DFT results

rev-vdW-DF2//r²SCAN+rVV10 predicts that the ligand transfer F* + Zn(CH3)2 → CH3* + ZnF(CH3), which hands CH3 to the added Al atom (originally bonded to 5 F) on α-AlF3(01-12) carrying one AlF3 adspecies (1.92 nm² cell) (remark: r2SCAN+rVV10 missed its lab check on barriers; a more strongly bound state lies off this path) has an overall barrier (largest rise from any state to a later one, desorption included) of 1.28 eV.
r2SCAN predicts that the B_Al-Ca_Al complex in 2H-aluminum nitride (charge 0, Cs symmetry) has a bond length B-N (the shortest at the defect) of 1.438 Å and a net spin moment of 1 μB.
r2SCAN predicts that a Ga atom (bonded to 4 O at 1.84 to 1.89 Å) (the lower in coupling of 2 such) in amorphous In-Ga oxide (In:Ga = 1:2) (defect-free, quenched sample 4) (remark: such values missed their lab check; a learned potential made the glass) has a quadrupole coupling C_Q of ⁷¹Ga of -8.1 MHz and a field-gradient asymmetry η of 0.85.
LAK on r²SCAN+rVV10 geometries gives 2H-stacked MoTe2 (P63/mmc) in which vanadium substitutes for 3.12% of the molybdenum atoms (impurity density 4.1×10²⁰ cm⁻³) (bulk layered crystal, periodic array of neutral dopants, at the undoped r2SCAN+rVV10 lattice, no spin-orbit coupling) (remark: not checked against measurements) a dopant scattering potential for holes (rms matrix element times cell volume, between states 0.89 Å⁻¹ apart and 0.13 eV from the band edge) of 62 eV Å³.
r²SCAN+rVV10 predicts that cation-codoped polar orthorhombic ZrO2 containing Sc (12.5% of cation sites) and Mo (6.25% of cation sites) (stress-free, one quasi-random Zr26Sc4Mo2O64 cell, uniform polarization reversal through the tetragonal structure) (remark: this method missed its lab check; real films switch at far lower fields) has an intrinsic coercive field from the path's steepest slope (forward) of 7.0 MV/cm and an intrinsic coercive field from the path's steepest slope (backward) of 7.5 MV/cm.
HSE06-D3(BJ)//r²SCAN+rVV10 predicts that the reaction OH* + MeOH → OMe* + H2O (surface group's replacement) on hydroxylated anatase TiO2(001) with 4.7 terminal OH/nm² (1.28 nm² cell) (remark: not checked against measurements) has an activation barrier (from the adsorbed state) of 0.63 eV, a transition-state energy (relative to the separated reactants) of -0.19 eV, a reverse barrier (from the adsorbed products) of 0.24 eV and an overall barrier (largest rise from any state to a later one, desorption included) of 0.63 eV.
rev-vdW-DF2 gives SiH3SiH2SiH2* on Si-terminated NbSi2(10-12) precovered by CH3O* at 7.8 nm⁻² (1.53 nm² cell) (remark: this method missed its lab check on clean surfaces; the surface itself rearranges; the layer rearranges into a higher form than its reference, and a lower one may exist) a formation energy (against SiH4(g) and H2(g)) of 0.18 eV.
RPBE//rev-vdW-DF2 predicts that the reaction CHC* + O* → C2* + OH* on the Ir(100) surface has an activation barrier from the separately adsorbed reactants of 1.28 eV.